First-principles data

Formula	Case	Theory	Remark	log10 of the gas-surface reaction rate per open site in s⁻¹ at 1 Torr and 150 °C, gas phase as the initial state	log10 of the gas-surface reaction rate per open site in s⁻¹ at 1 Torr and 250 °C, gas phase as the initial state	log10 of the gas-surface reaction rate per open site in s⁻¹ at 1 Torr and 350 °C, gas phase as the initial state	log10 of the rate constant (s⁻¹) from the adsorbed state at 150 °C	log10 of the rate constant (s⁻¹) from the adsorbed state at 250 °C	log10 of the rate constant (s⁻¹) from the adsorbed state at 350 °C
(01-12)-oriented InF<sub>3</sub> surface	ligand transfer F* + SiCl4 → Cl* + SiFCl3, which hands Cl to a top In atom (originally bonded to 6 F), surface unit cell of 1.17 nm²	transition-state theory on HSE06-D3(BJ)//r2SCAN+rVV10	r2SCAN+rVV10 missed its lab check on barriers	1.6	1.6	1.6	7.7	8.6	9.2